Computed values

SiHF adsorbed on Rh(111); optB88-vdW//rev-vdW-DF2 (remark: the same calculation in rev-vdW-DF2 missed its lab check); formation energy (against HF(g), SiH4(g) and H2(g)) -2.72 eV
gaseous La(tBu)Cl2, name: (tert-butyl)dichlorolanthanum; ωB97M-V//ωB97X-D3(BJ); C 2p share of the orbital emptied by vertical ionization 56 %; La 5d share of the orbital emptied by vertical ionization 18 %; H 1s share of the orbital emptied by vertical ionization 16 %; share of the orbital emptied by vertical ionization that lies outside the free atoms' occupied shells 5 %; root-mean-square radius of the orbital emptied by vertical ionization 1.8 Å
TeI3 + I⁻ channel of DEA to gaseous TeI4; r2SCAN-D4//ωB97X-D3(BJ) (remark: not checked against measurements); thermochemical threshold energy at 0 K -1.96 eV
cubic aluminium [Fm-3m, cubic], O in an interstitial position, 108-atom host supercell; DFT-r2SCAN; Bader charge of O -1.86 e; shortest O-Al distance 1.87 Å; coordination number of O 4; relaxation volume 8.4 Å³; isotropic value of the elastic dipole tensor 4.9 eV
initially bare Mo(110), after adsorbing 7.2 N per nm², 0.84 nm² cell; r2SCAN+rVV10 (remark: this method missed its lab check on level shifts); work function 5.16 eV; change in work function from the unmodified surface 0.50 eV
H-covered 4H-SiC(0001) with bilayer steps, reaction SiH2Cl2(g) + H* → SiH2Cl* + HCl(g) (exchange with a surface group; the two bonds swap partners) at a surface C atom at a step's edge, 2.62 nm² cell; r2SCAN+rVV10 (remark: not checked against measurements); activation barrier (from the adsorbed state) 3.46 eV; transition-state energy (relative to the separated reactants) 3.16 eV; reverse barrier (from the adsorbed products) 2.13 eV; overall barrier (largest rise from any state to a later one, desorption included) 3.46 eV
fluorinated α-Al2O3(0001), with 15.3 F per nm², ligand transfer F* + BCl3 → Cl* + BFCl2, which hands Cl to a top Al atom (originally bonded to 3 O and 3 F), 1.37 nm² cell; RPBE//r2SCAN+rVV10 (remark: not checked against measurements; a surface atom is also pulled from its site; the product has a lower form); reaction energy (from the separated reactants to the separated products) 1.42 eV; desorption energy of the gaseous product -0.27 eV
slab model of the orthorhombic Pca21 HfO2 (011) surface (free-standing, 8 cation layers), polar c axis, Cl⁻ adsorption on the positive face and H⁺ adsorption on the negative face, 1 of each per 37 Å² surface cell; LDA on r2SCAN+rVV10 geometries (remark: not checked against measurements; rough, as the bare film leaves this phase); energy change from the bare film (per pair of charges put on the faces, taking up HCl, negative if favorable) -1.737 eV